CHGNet 0.3.0 (machine-learned potential) gives B₂Mn₅ [C2/c] (+2% [010] uniaxial strain) an energy relative to the unstrained cell of 1.582 meV/atom and a uniaxial stress, positive in tension of 2.606 GPa.
r²SCAN predicts that Al₂As₂Ca [R3̄m] (sheared by +3.6% between the [11̄00] and [112̄0] axes) has an energy relative to the unstrained cell of 4.884 meV/atom and a shear stress of 1.864 GPa.